First-principles data

With r2SCAN-D4//ωB97X-D3(BJ), we obtain for gaseous Mo(CO)6 (name: hexacarbonylmolybdenum) an AEA of 0.82 eV.
Calculations on the etch step (*O)3SiF + HF(g) + H2O(g) → (*O)2SiF2 + *OH + H2O(g) (HF breaking the Si-O back bond, with H2O as the proton's relay) on amorphous SiO2 with 1.4 free OH per nm² (at the Si that starts bonded to F at 1.58, O at 1.63, O at 1.63 and O at 1.65 Å, whose 1.65 Å bond breaks, 1.45 nm² cell) with r2SCAN+rVV10 (remark: one patch of a glass that a learned potential made; one site of one small amorphous model; other bonds change too; the saddle covers only part of the step; the surface is metastable, as it has a lower form) yield a zero-point contribution to the activation barrier measured from the adsorbed reactant of -0.04 eV and a zero-point vibrational energy (ZPVE) contribution to the transition state energy relative to isolated reactants of 0.15 eV.